First-principles data

- added oxygen atom in amorphous Ta4N5, mean over cells, at the most stable site: r²SCAN (remark: a most stable site has a host atom moved to another place, and a lower one may have been missed; a learned potential made the glass) distance from O to the nearest host atom 2.01 Å, coordination number of O 3